pristine amorphous InGaZnO$_{4}$, band of the antisymmetric C-H stretch of CH3 bonded to two Zn (the lower in wavenumber of 2 such; one mode per cell) at the reacting site after the step AlMe2* → AlMe* + Me* (earlier: AlMe3 monomer dissociates at its bond to Me), cell covering 1.2 square nanometres; rev-vdW-DF2 (remark: one small patch, and a learned potential made the glass; the product may have lower forms); average bond length for the stretching mode 1.107 angstrom
bare Si(100), with buckled dimers (p(2×2)), band of the C-C stretch of CH3 bonded to C (mixed with the N-C stretch of CH2 bonded to C and N; N-C stretch of CH3 bonded to N; the 2nd highest in wavenumber of 3 such; one mode per cell) at the reacting site after the step Hf(NEtMe)4 → Hf(NEtMe)3* + NEtMe*, 1.2 nm² cell; PBEsol (remark: the product may have lower forms); average bond length for the stretching mode 1.519 angstrom
hydroxylated m-HfO$_{2}$($\bar{1}$11) with 2.3 terminal and 2.3 bridging OH groups per nm², band of the O-H stretch of hydrogen-bonded OH bonded to two Hf (one mode per cell) at the reacting site after the step OH* + MeSO3H → O3SMe* + H2O, cell covering 1.3 square nanometres; PBEsol (remark: the product may have lower forms); average bond length for the stretching mode 0.982 angstrom
α-cristobalite SiO$_{2}$(101) with a single-silanol density of 4.9 nm⁻², band of the O-H stretch of OH bonded to Si (the lower in wavenumber of 2 such; one mode per cell) at the reacting site after the step Zn-O-H* + HfCl4 → Zn-O-HfCl3* + HCl (earlier: ZnMe2 binds at O-H and loses Me as CH4, then H2O replaces the grafted group's Me with OH, releasing CH4), cell covering 1.6 square nanometres; rev-vdW-DF2 (remark: the product may have lower forms); average bond length for the stretching mode 0.975 angstrom
β-Si3N4(0001) with 6.0 NH2 and 6.0 NH per nm², band of the antisymmetric N-H stretch of NH2 bonded to Hf (the higher in wavenumber of 2 such; one mode per cell) at the reacting site after the step N-H* + N-Hf(NH2)3* → (N)2Hf(NH2)2* + NH3 (earlier: HfCl4 binds at N-H and loses Cl as HCl, then NH3 replaces the grafted group's Cl with NH2, releasing HCl (three times)), 1.5 nm² cell; r2SCAN+rVV10 (remark: the product may have lower forms); average bond length for the stretching mode 1.011 angstrom; k$_{∥}$ (Cartesian, interatomic, along the bond) 42.0 eV/Å²
Ge(111), with one H on each top Ge atom, band of the antisymmetric Si-C stretch of CH3 bonded to Si (mixed with the rock of CH3 bonded to Si; 2 modes per cell) at the reacting site after the step Ge-H* + SiMe3(NMe2) → Ge-SiMe3* + HNMe2, 1.2 nm² cell; r2SCAN+rVV10 (remark: the product may have lower forms); average bond length for the stretching mode 1.869 angstrom; k$_{∥}$ (Cartesian, interatomic, along the bond) 14.4 eV/Å²; contribution of the assigned motion to the band 48 %
Ir(111) with fcc-site O at one-quarter-monolayer coverage in a (2×2) arrangement, band of the C-C stretch of CH bonded to two C and Ru (mixed with the bend of CH bonded to two C and Ru; C-C stretch of CH2 bonded to two C; the highest in wavenumber of 4 such; one mode per cell) at the reacting site after the step Ru(EtCp)2 → C14H17Ru* + H* (Ru(EtCp)2 dissociates at a C-H bond of an ethyl's CH3), cell covering 1.0 square nanometres; PBEsol (remark: the product may have lower forms); average bond length for the stretching mode 1.436 angstrom
adsorbate-free TiN(100), band of the Mo-Cl stretch of Cl bonded to Mo and Ti (mixed with the motion of the slab's own bonds; 2 modes per cell) at the reacting site after the step MoO2Cl2 → MoO2Cl* + Cl*, cell covering 1.2 square nanometres; PBEsol (remark: the product may have lower forms); average bond length for the stretching mode 2.380 angstrom
bare (0001) surface of hexagonal La$_{2}$O$_{3}$, band of the antisymmetric La-O stretch of O bonded to three La and Si (2 modes per cell) at the reacting site after the step SiMe3(NMe2) → SiMe3* + NMe2*, cell covering 1.2 square nanometres; r2SCAN+rVV10 (remark: the product may have lower forms); average bond length for the stretching mode 2.635 angstrom; k$_{∥}$ (Cartesian, interatomic, along the bond) 0.4 eV/Å²
adsorbate-free Ru(0001), band of the antisymmetric C-H stretch of CH3 bonded to Ru and Si (2 modes per cell) at the reacting site before the step SiMe3* → SiMe2* + Me* (earlier: SiMe3(NMe2) dissociates at its bond to NMe2), cell covering 1.0 square nanometres; rev-vdW-DF2; average bond length for the stretching mode 1.103 angstrom
adsorbate-free Rh(111), band of the symmetric Rh-N stretch of NH bonded to N and two Rh (mixed with the skeletal bend at NH bonded to N and two Rh; skeletal bend at Rh bonded to N and 9 Rh; one mode per cell) at the reacting site after the step N2H4 → NHNH2* + H* (N2H4 dissociates at a bond to H), cell covering 1.0 square nanometres; r2SCAN+rVV10 (remark: the product may have lower forms); average bond length for the stretching mode 2.062 angstrom; k$_{∥}$ (Cartesian, interatomic, along the bond) 6.7 eV/Å²; contribution of the assigned motion to the band 45 %
adsorbate-free GaN(10$\bar{1}$0), band of the Ga-N stretch of N bonded to three Ga and Hf (mixed with the antisymmetric Hf-N stretch of N bonded to three Ga and Hf; symmetric Ga-N stretch of N bonded to three Ga and Hf; the lower in wavenumber of 2 such; one mode per cell) at the reacting site after the step HfCl4 → HfCl3* + Cl*, cell covering 1.0 square nanometres; r2SCAN+rVV10 (remark: the product may have lower forms); average bond length for the stretching mode 2.006 angstrom; k$_{∥}$ (Cartesian, interatomic, along the bond) 5.6 eV/Å²; contribution of the assigned motion to the band 54 %